Computed values

Formula  Symmetry  Theory  Result
CuAuNb2S4  P-3m1  r²SCAN  Fermi-level density of states g(E<sub>F</sub>) in the presence of SOC 0.01 per eV per atom
Os1 Tm3  Pnma  r²SCAN  Fermi-level density of states g(E<sub>F</sub>) in the presence of SOC 0.61 per eV per atom
Au1 Ba2 P2 Pd1  P-6m2  r²SCAN+rVV10  Fermi-level density of states g(E<sub>F</sub>) in the presence of SOC 0.20 per eV per atom
Ba2 Ge1 Sb1 Te5  Cmc2<sub>1</sub>  r²SCAN+rVV10  Fermi-level density of states g(E<sub>F</sub>) in the presence of SOC 0.09 per eV per atom
ordered Ba<sub>0.75</sub>Sr<sub>0.25</sub>Pt<sub>2</sub>  R3m  r²SCAN  Fermi-level density of states g(E<sub>F</sub>) in the presence of SOC 0.56 per eV per atom
Al3 Ba1 Pt2  C2/m  r²SCAN  Fermi-level density of states g(E<sub>F</sub>) in the presence of SOC 0.38 per eV per atom
Au1 Fe2 Pd3  P4/mmm  r²SCAN  Fermi-level density of states g(E<sub>F</sub>) in the presence of SOC 0.70 per eV per atom
Ga1 La2 Pt4 Sn3  P-4m2  r²SCAN  Fermi-level density of states g(E<sub>F</sub>) in the presence of SOC 0.50 per eV per atom
Co2 Nb1 Te3  P2<sub>1</sub>/m  r²SCAN+rVV10  Fermi-level density of states g(E<sub>F</sub>) in the presence of SOC 0.27 per eV per atom
Bi2MnPtO8  Cmmm  r²SCAN  Fermi-level density of states g(E<sub>F</sub>) in the presence of SOC 0.22 per eV per atom
Au2 Ni1 Pd6  C2/m  r²SCAN  Fermi-level density of states g(E<sub>F</sub>) in the presence of SOC 0.71 per eV per atom
NbRhPt  Cmcm  r²SCAN  Fermi-level density of states g(E<sub>F</sub>) in the presence of SOC 0.74 per eV per atom; E<sub>coh</sub> (SOC) 6.22 eV atom⁻¹